First-principles data

At the DFT-r2SCAN level, CoFe<sub>2</sub>Sn<sub>3</sub> (Cmmm, No. 65) shows a density of 7.99 g cm⁻³, an energy relative to competing phases of 167 meV per atom, an E<sub>coh</sub> of 3.89 eV per atom and a N(E<sub>F</sub>) of 0.56 per eV per atom. At the DFT-r2SCAN level, Bi<sub>3</sub>Ge<sub>6</sub>O<sub>18</sub>Pt (P1, No. 1) shows a density of 6.26 g cm⁻³, an energy relative to competing phases of 117 meV per atom and an E<sub>coh</sub> of 4.59 eV per atom. According to DFT-r2SCAN, NiO<sub>56</sub>Si<sub>8</sub>V<sub>15</sub> (R3, No. 146) has a density of 2.98 g cm⁻³, an energy relative to competing phases of 99 meV per atom and an E<sub>coh</sub> of 5.86 eV per atom. At the DFT-r2SCAN level, Al<sub>32</sub>F (P-43m, No. 215) (spin polarization neglected) shows a density of 2.81 g cm⁻³, an E<sub>coh</sub> of 3.58 eV per atom and a N(E<sub>F</sub>) of 0.392 per eV per atom. According to DFT-r2SCAN, Ce4Sn3O4 (Amm2) has a density of 6.63 g cm⁻³, an energy relative to competing phases of 40 meV per atom, an E<sub>coh</sub> of 5.84 eV per atom and a N(E<sub>F</sub>) of 0.51 per eV per atom. At the DFT-r2SCAN level, NdOs2GeC (Cmcm) shows a density of 12.41 g cm⁻³, an energy relative to competing phases of -6 meV per atom and a N(E<sub>F</sub>) of 0.47 per eV per atom. According to DFT-r2SCAN, Ir<sub>6</sub>Ni<sub>5</sub> (P-1, No. 2) has a density of 17.23 g cm⁻³, an energy relative to competing phases of 26 meV per atom, an E<sub>coh</sub> of 5.99 eV per atom and a N(E<sub>F</sub>) of 1.04 per eV per atom. At the r²SCAN+rVV10 level, wurtzite-derived Mg<sub>2</sub>N<sub>3</sub>Sb shows a density of 4.38 g cm⁻³, an energy relative to competing phases of 28 meV per atom and an E<sub>coh</sub> of 4.05 eV per atom. According to r²SCAN+rVV10, Al<sub>2</sub>S<sub>3</sub> (P-3m1, No. 164) has a density of 2.68 g cm⁻³, an energy relative to competing phases of 79 meV per atom and an E<sub>coh</sub> of 4.52 eV per atom. When Al2S3 (P61) is measured, the cohesive energy is 4.59 eV per atom (heats of formation). When Al2S3 (β, P63mc) is measured, the density is 2.47 g/cm³. According to DFT-r2SCAN, paraelectric Al<sub>2</sub>BaO<sub>4</sub> has a density of 4.07 g cm⁻³, an energy relative to competing phases of -20 meV per atom and an E<sub>coh</sub> of 6.26 eV per atom. As measured, Al2BaO4 (P63) has a density of 3.99 g/cm³. According to r²SCAN+rVV10, La<sub>3</sub>Pt<sub>2</sub> (R-3, No. 148) has a density of 9.74 g cm⁻³, an energy relative to competing phases of 2 meV per atom, an E<sub>coh</sub> of 5.98 eV per atom and a N(E<sub>F</sub>) of 0.89 per eV per atom. According to r²SCAN+U, B<sub>15</sub>GaNi<sub>8</sub>O<sub>48</sub>Sn<sub>8</sub> (R3, No. 146) has a density of 5.25 g cm⁻³ and an energy relative to competing phases of 22 meV per atom. According to DFT-r2SCAN, Mg<sub>3</sub>N<sub>4</sub>SiSr (I4<sub>1</sub>/a, No. 88) has a density of 3.62 g cm⁻³, an energy relative to competing phases of -48 meV per atom and an E<sub>coh</sub> of 4.60 eV per atom. At the DFT-r2SCAN level, AgInTeSe (I212121) shows a density of 5.76 g cm⁻³, an energy relative to competing phases of 12 meV per atom and an E<sub>coh</sub> of 2.96 eV per atom. At the r²SCAN+rVV10 level, HoTe<sub>3</sub> (Cmcm, No. 63) shows a density of 7.69 g cm⁻³, an energy relative to competing phases of -22 meV per atom and a N(E<sub>F</sub>) of 0.20 per eV per atom. At the DFT-r2SCAN level, BaGeTeO6 (P312) shows a density of 5.44 g cm⁻³, an energy relative to competing phases of -55 meV per atom and an E<sub>coh</sub> of 4.76 eV per atom.